Crystal; Symmetry; System; Theory; Remark; Highest optical phonon frequency at Γ [1/cm]
LiTiRhPb; No. 216; under 5 GPa; PBEsol; without LO-TO splitting; 405
CdZn4S3Te2; R3m; -0.75% biaxial strain in the (11-20) plane; HSE06; without LO-TO splitting; 335